Computed values

## orthorhombic SnIn<sub>3</sub>Zn<sub>4</sub>Ba<sub>2</sub> (space group C222), Co<sub>Zn</sub> (site 2 of 3), 1 in every 12 substituted
HSE06 results
density of states within about 0.4 eV of the Fermi energy: 0.379 states/eV per atom
spin polarization near the Fermi level: 0.44 %
highest spin magnetic moment among all atomic sites: 2.067 μ_B

## Ga<sub>3</sub>InSe<sub>3</sub>S, Si<sub>Ga</sub> (next to 1 In, 1 S and 2 Se) in a sheet, 1 in every 12 substituted
r2SCAN results
remark: doubtful
energy of substitution: 2.00 eV